Within DFT-r2SCAN, heavily doped AlAs (F-43m) with 3.12% substitution of Al by Be ([Be] = 6.8×10²⁰ cm⁻³) (periodic dopants in the neutral charge state, lattice vectors of the r2SCAN-relaxed undoped host, spin-orbit effects omitted) (remark: not checked against measurements) is found to have an E_V − E_F (undoped host with the same number of holes in jellium) of 0.143 eV.
Within r²SCAN-D4//ωB97X-D3(BJ), the gas-phase ion-pair formation e⁻ + Cr(CO)4(PF3) → Cr(CO)3(PF3)⁻ + CO⁺ + e⁻ (remark: not checked against measurements) is found to have a thermodynamic energy threshold E_thr at 0 K of 13.56 eV.
The reaction 1/2 I2(g) → I(surface) on initially bare Rh(111), after adsorbing 4.0 I per nm² (0.75 nm² cell) was studied in rev-vdW-DF2//r²SCAN+rVV10 (remark: r2SCAN+rVV10 missed its lab check; r2SCAN+rVV10's magnetism here may be an artefact), where its avg. reaction energy, zero to current coverage equals -2.20 eV and its average ΔE of reaction over the coverage range from 1.3 per nm² to the present coverage equals -2.17 eV.
An O atom (bonded to 2 Ga and 1 Zn; 3.71 Å from the defect) at an O vacancy holding one H (charge -1; as H on metal; the missing O was bonded to 2 Ga and 1 Zn; nearest metals Ga at 1.2 Å, Ga at 1.7 Å, Zn at 2.7 Å, Ga at 3.5 Å and Zn at 3.6 Å) in amorphous Ga-Zn oxide (Ga:Zn = 1:1) was studied in HSE06 on r²SCAN geometries (remark: such values missed their lab check; a learned potential made the glass; metals trap two of the electrons), where its ¹⁷O quadrupolar coupling constant C_Q equals 5.62 MHz.
Within DFT-r2SCAN, the recoil ejection of Zn(OH2) from the surface of amorphous InGaZnO4 bearing OH, reconstructed and then loaded with 5.2 HF per square nanometre (outward-normal kick to the whole Zn(OH2) group, 2 Zn-O and 2 Zn-F bonds to the surface, Zn 2.09 Å below the highest atom, 1.16 nm² cell, 0 K) (remark: a learned potential made the glass) is found to have an average Bader charge on the bonded F neighbours prior to recoil of -0.79 e and an average Bader charge on the bonded O neighbours prior to recoil of -1.27 e.
gaseous NbO(OH) (name: hydroxooxoniobium) was studied in binary-encounter-Bethe (BEB) theory on G0W0 levels//ωB97X-D3(BJ) (remark: not checked against measurements), where its Maxwellian-averaged ionization rate coefficient at an electron temperature of 2 eV equals 6.7e-16 m³/s, its Maxwellian-averaged ionization rate coefficient at an electron temperature of 3 eV equals 3.7e-15 m³/s, its Maxwellian-averaged ionization rate coefficient at an electron temperature of 5 eV equals 1.8e-14 m³/s and its Maxwellian-averaged ionization rate coefficient at an electron temperature of 10 eV equals 7.5e-14 m³/s.
An O atom (bonded to 3 Ga; 2.94 Å from the defect) at an O vacancy holding one H (charge +1; as H on metal; the missing O was bonded to 3 Ga; nearest metals Ga at 1.9 Å, Ga at 2.2 Å, Ga at 2.5 Å, Ga at 3.4 Å and Ga at 3.4 Å) in amorphous oxide of In and Ga in the atomic ratio 1:5 was studied in HSE06 on r²SCAN geometries (remark: such values missed their lab check; a learned potential made the glass; includes a lasting rearrangement of the glass), where its ¹⁷O quadrupolar coupling constant C_Q equals -5.03 MHz.
Within LAK on r²SCAN geometries, an O atom (bonded to 3 In and 1 Ga; 3.52 Å from the defect) at an O vacancy holding one H (charge -1; as H on metal; the missing O was bonded to 2 In and 2 Ga; nearest metals Ga at 1.9 Å, In at 2.1 Å, In at 2.2 Å, Ga at 2.3 Å and Ga at 3.6 Å) in amorphous oxide of In and Ga in the atomic ratio 1:1 (remark: such values missed their lab check; a learned potential made the glass; metals trap two of the electrons, and in HSE06 such forms are almost never as stable as charge +1) is found to have a ¹⁷O quadrupolar coupling constant C_Q of -3.28 MHz.
Within RPBE, diffusion of the pair of substitutional S and a vacancy on Ni sites along the (101) twin boundary in MnP-type NiSi (remark: not checked against measurements) is found to have a segregation energy relative to the same defect in bulk NiSi (negative = favourable) of -1.48 eV.
Within HSE06 on r²SCAN geometries, a Ga atom (bonded to 4 O; 3.41 Å from the defect) at an O vacancy holding two H (charge 0; as two H on metals; the missing O was bonded to 1 Ga and 3 Zn; nearest metals Ga at 1.8 Å, Zn at 2.1 Å, Zn at 2.2 Å, Zn at 3.1 Å and Zn at 3.2 Å) in amorphous oxide of Ga and Zn in the atomic ratio 1:2 (remark: such values missed their lab check; a learned potential made the glass; includes a lasting rearrangement of the glass) is found to have a ⁷¹Ga quadrupole coupling C_Q (eQV_zz/h) of 16.7 MHz.
A beryllium–carbon defect pair (BeB–CN) in h-BN (P63/mmc) (at the measured lattice, charge +1, spin 1/2, about Cs symmetry, nucleus: N with 2 B at 1.46 Å and 1 Be at 1.67 Å, with the most spin, mean of 2 alike) was studied in r²SCAN on HSE06 geometries (remark: in a test radical the isotropic part was over 25% off the all-electron value), where its isotropic ¹⁴N hfcc equals 37.4 MHz and its ¹⁴N dipolar HFCC A_dip (A∥ = A_iso + 2A_dip) equals 21.8 MHz.
a freestanding (101)-oriented Hf0.5Zr0.5O2 thin film 8 cation layers thick, cut from the ferroelectric orthorhombic Pca2_1 phase (polar axis: c, ordering: alternate Hf/Zr planes, surface substitution: O → NH, count on each face: 3 per 37 Å² cell) was studied in one-shot HSE06 on r²SCAN+rVV10 orbitals and geometries (remark: not checked against measurements; includes the effect of the field from its faces' net charge; the bare film is only metastable; it may have no barrier to the lower form; only metastable), where its ΔE per O → NH substitution vs. the bare slab (NH3 in, H2O out, negative if favorable) equals 0.863 eV.
An O atom (bonded to 3 In; 2.53 Å from the defect) at an O vacancy holding two H (charge 0; as two H on metals; the missing O was bonded to 3 In and 1 Ga; nearest metals In at 2.1 Å, Ga at 2.2 Å, In at 2.3 Å, In at 2.4 Å and In at 3.3 Å) in amorphous In-Ga oxide (In:Ga = 3:1) was studied in DFT-r2SCAN (remark: not checked against measurements; a learned potential made the glass; with the core hole its sign may differ), where its O 1s binding energy shift in the initial-state approximation, relative to the O mean in the pristine film equals -0.51 eV and its initial-state oxygen 1s core-electron binding energy minus that of the same atom without the defect equals -0.06 eV.
Within optB86b-vdW, a CdI2-type ZnI2 bilayer with antiparallel AbC AcB stacking (anion positions in capital letters, lowest atomic plane first) (remark: not checked against measurements) is found to have an absolute VBM position (referenced to the vacuum above) of -6.122 eV and an E_C − E_vac,top of -4.306 eV.
A freestanding 1.73 nm (010) film of ZrSi2 (Cmcm) (11 atomic layers, Si termination top and bottom, bulk-truncated d_12(Si–Zr) = 2.14 Å) was studied in DFT-r2SCAN, where its density of states at the Fermi level equals 0.438 states/(eV atom).
Within HSE06-D3(BJ)//r²SCAN+rVV10, the reaction Al(TMEDA)* + 3 F* → Al vacancy + AlF3(TMEDA)(g) (TMEDA = tetramethylethylenediamine) at a top Al atom (originally bonded to 5 F) on amorphous AlF3 (1.39 nm² cell) (remark: not checked against measurements; a state may be metastable; one site of one small amorphous model) is found to have a ΔE_des of the etch product of 3.78 eV.
perovskite SrZrO3 with 1 substitutional Sc_Zr and 1 interstitial H in 8 formula units (most favorable arrangement found, cell and ions relaxed, space group P1, referred to pseudo-cubic axes a ≤ b ≤ c) was studied in DFT-PBEsol (remark: the same calculation in PBEsol on the r2SCAN+rVV10 structure missed its lab check), where its optical dielectric constant ε_opt (E ∥ a) equals 4.63, its ε_∞ along b equals 4.62 and its high-frequency dielectric constant along c equals 4.54.
the surface reaction AlClF2_ads → AlClF_ads + F_ads on RuAl(110), Al/Ru termination was studied in rev-vdW-DF2, where its Al–F distance in the transition state, breaking bond equals 2.97 Å, its TS imaginary mode frequency with a frozen slab (absolute value) equals 15 cm^-1, its net charge on the adsorbate at the saddle point (Bader partitioning) equals -0.34 e and its E_ZPE(TS) − E_ZPE(IS) equals -0.02 eV.
Within TASK, an O vacancy near the interface of HfO2/SiO2 on Si(001) (model 2) (a-HfO2, 3.7 Å from interface 3 = 2nd SiO2/HfO2 interface, 3×Hf coordination) (remark: one site in one model; shallow levels aren't counted; a lower structure may be missing) is found to have an equilibrium trap charge state with E_F at E_v of Si of 2 e and a charge state of lowest formation energy at the Si conduction band minimum of 0.00 e.
Within rev-vdW-DF2, Si(CH3)2* dissociation into SiCH3* and CH3* on Pt(111) (remark: not checked against measurements) is found to have an energy change of the surface reaction, each species adsorbed on its own of -0.47 eV.
Within harmonic transition-state theory on optB88-vdW//rev-vdW-DF2, the reaction SiHCl3* → SiCl3* + H* on Co/Si-terminated CoSi(100) precovered with 1.9 (EtCp) per nm² (1.56 nm² cell) (remark: the same calculation in rev-vdW-DF2 missed its lab check on clean surfaces' barriers; it may split as it lands; may be too fast, as any rise to the separated fragments isn't counted) is found to have a 200 °C forward rate constant, log10(k/s⁻¹) of 7.6, a 300 °C forward rate constant, log10(k/s⁻¹) of 8.5 and a 400 °C forward rate constant, log10(k/s⁻¹) of 9.1.
Within ωB97M-V/SMD//B3LYP-D4, the second transition state in the aqueous oxidation of the Si-Si bond of Si(OH)3-SiH2CH3 (a cluster model of carbon-doped silicon) by H2O2 (3 further explicit waters, etchant at 1 mol/L, multistep oxidation; at this point: Si-O forms, Si-Si breaks, O-O breaks and H transfer) is found to have a Wiberg bond index of the Si–Si bond to the leaving group of 0.66, an IAO atomic charge at the Si centre of 1.59 e and a leaving Si atom charge (IAO) of 0.55 e.
Within r²SCAN ΔSCF on r²SCAN+rVV10 geometries, a C atom (in C5H2F6O2; bonded to 3 F and C; one of 2 alike) of reacted hexafluoroacetylacetone (enol) (turned into C6H5F6O2 (with CH3 from the slab, on Si)) on silylated SiO2 (α-cristobalite, (101) face) with 2.4 –OSi(CH₃)₃ and 2.4 residual OH per nm² (areal coverage of 0.61 per square nanometer) (remark: not checked against measurements; one of several forms of this termination; other products may be lower) is found to have a C 1s binding energy shift referenced to gas-phase 1,1,1,5,5,5-hexafluoro-2,4-pentanedione (C bonded to 3 F and C), mean over 2 such atoms of -1.69 eV, an initial-state part of the C 1s shift (relative to C bonded to 3 F and C in gaseous Hhfac, a mean over 2 such atoms) of -1.17 eV and a final-state (screening) part of the C 1s shift (relative to C bonded to 3 F and C in gaseous Hhfac, a mean over 2 such atoms) of -0.52 eV.
Within HISS, interstitial F in CaF2 (Fm-3m) (net spin 1 μB at charge 0 and 0 μB at charge -1) (remark: such values missed their lab check) is found to have a FWHM at 0 K of the luminescence from electron capture by a centre of charge 0 of 0.93 eV.